Computed values

According to r²SCAN+rVV10 with HSE06 band edges, PdTe$_2$(0001) on WSe$_2$(0001) (remark: this method failed a lab check: a barrier's change between two metals on one substrate) has a Φ$_{Bn}$ of 1.06 eV and a Φ$_{Bp}$ of 0.359 eV.